Relaxed structures from a DFT study of the gas-phase protolysis Al(CH3)2(OH) + H2O → Al(CH3)(OH)2 + CH4

They can include metastable forms and fragments. Learned potentials proposed many of the starting structures.

The reactants' complex (1 Al, 2 C, 9 H and 2 O atoms, singlet), relaxed in ωB97X-D3(BJ):
14
pbc="F F F"
Al -0.062 0.212 0.15
C -1.283 -0.065 -1.36
H -1.122 0.656 -2.182
H -1.207 -1.081 -1.786
H -2.334 0.058 -1.043
C -0.03 -1.028 1.665
H -0.919 -0.905 2.309
H -0.029 -2.08 1.33
H 0.856 -0.888 2.308
O 0.418 1.872 0.457
H 0.369 2.272 1.327
O 1.729 0.044 -0.799
H 1.647 -0.043 -1.759
H 1.967 0.976 -0.617
